| compound | space group | theory | E_surf [J/m²] |
|---|---|---|---|
| rhombohedral RuTa8 (3-1-21) surface | R-3 | r²SCAN+rVV10 | 3.2 |